Calculated properties

Crystal, Space group, Theory, Result
ErDy2Li3Se6, "C2/m, monoclinic", r2SCAN shifted to the HSE06 gap, refractive index at 589 nm (perpendicular to the ab plane) 2.53; refractive index at 589 nm (along b) 2.68; refractive index at 589 nm (along a) 2.68
InPd6Ca, "P-6m2, hexagonal", r2SCAN, resistivity times mean free path along worst axis 17.5 ×10⁻¹⁶ Ω m²